Q: What does HSE06 give for a Ga vacancy with added 3 H near the interface of amorphous SiO2 on amorphous InGaZnO4 (model 2) (a-InGaZnO$_4$ side of interface 1, d = 2.4 Å) (remark: one site in one model; includes a wider rearrangement of the stack; not checked against measurements)?
A: The energy gained by binding 3 separate interstitial H atoms from 5.0 Å into a-InGaZnO$_4$ (positive if bound), E$_F$ at the middle of the a-InGaZnO$_4$ band gap is 0.80 eV.